With RPA, on RPBE's structures, we obtain for a (110)-oriented surface of zinc blende GaP (sites: 1) an adsorption energy of O in the RPA of 0.99 eV, an adsorption energy of S in the RPA of -0.10 eV and an adsorption energy of O less that of S in the RPA of 1.09 eV. Calculations on Cl4SbTl in P21/c with G0W0 with spin-orbit coupling yield a calculated band gap of 4.99 eV. With r2SCAN+rVV10, we obtain for KScTe3Zn in Cmcm a shear modulus of 15 GPa and a Young's modulus of 38 GPa. Calculations on CuKTe2Zn in I-4m2 with an optimally tuned hybrid with spin-orbit coupling yield a calculated band gap of 2.17 eV. Calculations on CF2Nb2 in P-3m1 with r²SCAN yield a density of 6.20 g/cm³, a cohesive energy of 6.32 eV/atom and a states at Fermi level of 0.233 per eV per atom. With r2SCAN with the RPA's correction, we obtain for Pt3Al in Pm-3m a mean energy of a set of vacancies with the RPA's correction of 1.66 eV. With r²SCAN, we obtain for Fe3Zn5 in Cmmm a magnetic moment of 0.91 μB/atom. Calculations on BiMgO3 in R3 with r2SCAN+rVV10 yield a bulk modulus of 127 GPa.